Task: estimate the PW6B95-D3(BJ)//ωB97X-D3(BJ) result for the product complex of the gas-phase ligand exchange WH3F3 + AlH3 → WH4F2 + AlH2F (singlet) (remark: not checked against measurements).
Answer: enthalpy at 298 K relative to the separated reactants -260.5 kJ/mol